Crystal; Space group; Case; Method; Result
InMg3; P6_3/mmc; Ge(In), 1 out of 12; r²SCAN; "unit cell dimension a 6.269 angstrom; cell length c 5.171 angstrom; doped-site bond distance d_avg, averaged over the 12 nearest neighbours 3.102 angstrom; relative variation of the volume per atom -0.832 %"
ZnAuNi2; P4/mmm; v(Ni)^×, 32-atom simulation cell; PBEsol; "average DOS within approximately ±0.4 eV of the Fermi level 1.028 states/eV per atom; spin polarization P close to the Fermi level -22.69 %; total spin moment ms of the cell 3.239 μB; maximum site-projected spin moment 0.341 μB"